Computed values

TASK gives Ba_K in KBrF₄ in #140 (1-in-4 replacement) a net spin magnetic moment per cell of 1 μB and a maximum atom-resolved spin moment of 0.283 μB. PBEsol+DMFT predicts that the MgTi₂C (11-20) surface in #166 (film 4.6 angstroms in thickness) has a largest long-lived d-shell local moment in the paramagnetic state of 0.211 μB, a max. instantaneous d moment of 1.632 μB and a quasiparticle mass renormalisation of 1.158. HISS gives In_Se in Gd₅Se₂O₁₀Br₃ in #12 (1-in-4 replacement) a theoretical energy of the lowest unoccupied state relative to the highest occupied state of 2.882 eV, a net spin magnetic moment per cell of 69 μB and a maximum atom-resolved spin moment of 6.929 μB. DFT-HSE06 gives C_O in NbO in #221 (1-in-12 replacement) a N(E) within ~0.4 eV of EF of 0.209 states/eV per atom. DFT-r2SCAN predicts that the (11-20) surface of Y2N in R-3m (8.7 Å film) has a work function Φ of 3.13 eV. DFT-PBEsol predicts that the (010) surface of TaMoN in Cm (7.3 Å film) has a work function Φ of 4.01 eV. DFT-r2SCAN gives a neutral Sn vacancy in Ba3Au9Sn2 in C2/m (28-atom cell, from the pure elements) a formation enthalpy of 0.86 eV. HISS gives the (010) surface of InGaPAs in Pmm2 (10.2 Å film) a theoretical direct band gap of 1.790 eV. DFT-PBEsol predicts that Ca₂Ru₄B₂Sn₃Si in #107 has a V/N of 17.3 Å3/atom. optPBE-vdW predicts that CrPO₅ in #85 has a formation enthalpy of -2.09 eV atom⁻¹. DFT-PBEsol gives the (11-20) surface of Ga4NP2As in P3m1 (7.4 Å film) (remark: doubtful: the reference from which the result counts may be unsound) a surface energy γ of 0.41 J m-2. WC gives N substituting for O (next to 1 Pt and 2 Sn) in SnPtO4 in I41md (1 in 16) a theoretical max. energy gap near EF of 0.403 eV and a theoretical energy of the lowest unoccupied state relative to the highest occupied state of 0.403 eV. DFT (LDA) predicts that v_In⁰ in InGaAl₄Sb₆ in #6 (48-site supercell, all Δμ = 0 relative to the elemental phases) (remark: doubtful: it includes the strain energy of another functional's geometry) has a formation enthalpy of 2.48 eV. DFT-PBEsol gives a (11-20) film of Fe3CoNi (about 7 Å thick, with Al for the outermost Fe) a N(E) within ~0.2 eV of EF of 1.043 states/eV per atom, a spin polarization near the Fermi level of -39.94 % and a maximum atom-resolved spin moment of 2.391 μB. PET-OMAD-S (machine-learned potential) predicts that Ga substituting for Al (next to 10 Al and 2 Ni) in NiAl3 in Pmmm (1 in 24) has a substitutional energy of 0.03 eV. MS0 predicts that Co₂AgAl₄ in #166 (remark: doubtful: it includes the strain energy of another functional's geometry) has a formation enthalpy of -0.22 eV atom⁻¹. r2SCAN+D3(BJ) gives an ultrathin sheet of Ga₂TeSe in #186 (N = 2 layers) a directionally averaged hole effective mass (harmonic mean) of 0.206 m0. DFT (LDA) predicts that the Ta₁₀Ge₇ (10-11) surface in #162 (film 8.4 angstroms in thickness) has a N(E) within ~0.2 eV of EF of 0.543 states/eV per atom. DFT-HSE06 predicts that the Mn₂Ga₂Si (10-10) surface in #164 (film 10.4 angstroms in thickness) has a theoretical Eg of 0.00 eV. rMS-RPBEl predicts that the Au₄Ag₃Al (110) surface in #123 (film 10.5 angstroms in thickness) (remark: doubtful) has a N(E) within ~0.2 eV of EF of 0.308 states/eV per atom. DFT-r2SCAN gives the TiMo₂ (110) surface in #139 (film 8.8 angstroms in thickness) a N(E) within ~0.2 eV of EF of 0.866 states/eV per atom. HISS predicts that the (0001) surface of Fr3As in P63/mmc (11.3 Å film) (remark: doubtful: it includes the strain energy of another functional's geometry) has a surface energy γ of 0.14 J m-2. DFT-PBEsol predicts that a neutral Se vacancy (next to 2 Pd and 1 Sn) in a sheet of PdSnSe4 (36-atom cell) has an ionization potential (IP) of 5.48 eV. DFT-r2SCAN predicts that Ti₃W₅ in #12 has a lattice parameter a of 10.05 Å, a lattice parameter b of 3.167 Å and a lattice parameter c of 8.997 Å.